Computed values

When Ge2MoTi (space group #187) (+2.4% equibiaxial strain in (0001)) is calculated with LDA, the atomic volume is 15.5 Å³/atom.

When FeO4Ta (space group #65) is calculated with LDA (remark: not the ground state), the DOS within ~0.2 eV of E_F is 0.484 states/eV per atom, the DOS spin polarization near E_F is -35.03 % and the max. atomic spin moment m_s is 3.830 μ_B. When FeO4Ta (P42/mnm) is measured, the ordered moment is 2.96 μB (for Fe, 77 K).

We ran SevenNet-0 (machine-learned potential) on AgAl2Cu (space group #156) and found that its Voigt–Reuss–Hill shear modulus is 27.71 GPa, its E_VRH is 76.24 GPa, its stiffness matrix element C11 is 130.1 GPa, its stiffness matrix element C12 is 88.78 GPa, its stiffness matrix element C13 is 80.36 GPa and its stiffness matrix element C33 is 161.4 GPa.

We ran PBE on NdO6PbTaZn (space group #216) (under 20 GPa) and found that its max. atomic spin moment m_s is 2.971 μ_B.

When MoSe4Ta (space group #187) is calculated with PBE+D3(BJ), the formation energy is -0.73 eV per atom.

We ran PET-OMat-S (machine-learned potential) on Ge4Si3Sn (space group #156) and found that its formation energy is 0.07 eV per atom.

We ran MACE-MPA-0 (machine-learned potential) on Ge7S2Se5 (space group #166) and found that its compression modulus is 64 GPa.

We ran PBEsol on CrSSe (space group #156) (+1% equibiaxial strain in (0001)) and found that its DOS within ~0.4 eV of E_F is 0.570 states/eV per atom, its DOS spin polarization near E_F is 73.53 % and its max. atomic spin moment m_s is 2.571 μ_B.